DFT results

NaCuNiF6 (space group P42nm) by r²SCAN+U → net spin moment 0.00 μB/atom
Cs4Co3O8 (space group P-4) by r²SCAN+U (remark: the magnetic order is undecided) → net spin moment 0.00 μB/atom
ordered Ba0.75Ca0.25Se (space group P-3m1) by PBE → net spin moment 0.00 μB/atom
HgHo3 (space group Pnma) by r²SCAN (remark: 4f moments left out) → net spin moment 0.20 μB/atom
Ba2MgF6 (space group Fm-3m) by r²SCAN → net spin moment 0.00 μB/atom
CoFeMg (space group Imma) by PBE → net spin moment 1.16 μB/atom
CsN3 (space group C2/m) by r²SCAN+rVV10 → net spin moment 0.00 μB/atom
GaHCl2 (space group C2/c) by r²SCAN+D4 → net spin moment 0.00 μB/atom
perovskite CoNaF3 by r²SCAN+U → net spin moment 0.00 μB/atom
Ga2Ru3W (space group P-3m1) by r²SCAN → net spin moment 0.00 μB/atom
Ho3Na2F11 (space group P1) by PBEsol (remark: 4f moments left out) → net spin moment 0.00 μB/atom
In2Sr (space group P6_3/mmc) by r²SCAN → net spin moment 0.00 μB/atom
ThZn2Se4 (space group Cccm) by r²SCAN+rVV10 → net spin moment 0.00 μB/atom
SrEuS2O6 (space group Pm) by r²SCAN+rVV10 (remark: the magnetic order is undecided) → net spin moment 0.70 μB/atom
Ni2MgCa2 (space group P4/mbm) by r²SCAN → net spin moment 0.04 μB/atom
PdMnCa2Si (space group Cmcm) by r²SCAN → net spin moment 0.00 μB/atom